Calculated properties

[r²SCAN, from the elastic constants] tetragonal barium tungstate: longitudinal elastic wave velocity of the polycrystalline aggregate = 3.94 km/s, vt (polycrystal) = 2.04 km/s, Debye temperature (TD) derived from the elastic tensor = 263 K
[r²SCAN, from the elastic constants] MgSc2O4 (space group Fd-3m): longitudinal elastic wave velocity of the polycrystalline aggregate = 8.64 km/s, vt (polycrystal) = 4.78 km/s, Debye temperature (TD) derived from the elastic tensor = 690 K
[r²SCAN, from the elastic constants] ordered Ga0.25Al0.75N (space group Pm): longitudinal elastic wave velocity of the polycrystalline aggregate = 9.68 km/s, vt (polycrystal) = 5.62 km/s, Debye temperature (TD) derived from the elastic tensor = 843 K
[r²SCAN, from the elastic constants] Ca3Zn2Ge3 (space group Cmcm): longitudinal elastic wave velocity of the polycrystalline aggregate = 5.01 km/s, vt (polycrystal) = 3.04 km/s, Debye temperature (TD) derived from the elastic tensor = 359 K